Calculated properties

With r2SCAN meta-GGA, we obtain for PtThGe [#194] a net magnetic moment of 0.00 μB/atom. Calculations on K2LiCoBr6 [Fm-3m] with r2SCAN+rVV10 yield a net magnetic moment of 0.00 μB/atom. With r2SCAN+U, we obtain for LiV2O4 [P21] (remark: the magnetic order is undecided) a net magnetic moment of 0.43 μB/atom. Calculations on K2Mn(SeO3)2 [R-3m] with r2SCAN meta-GGA yield a net magnetic moment of 0.00 μB/atom.